Calculated properties

- Cu2CdSiTe2S2 (Fmm2): HSE06 calculated Eg 1.17 eV
- Cu2CdGeTe2S2 (C2): HSE06 calculated Eg 1.05 eV
- orthorhombic In2Mo3O12: PBE0 calculated Eg 6.40 eV
- Y3ScS6 (P21/m): HSE06 calculated Eg 1.81 eV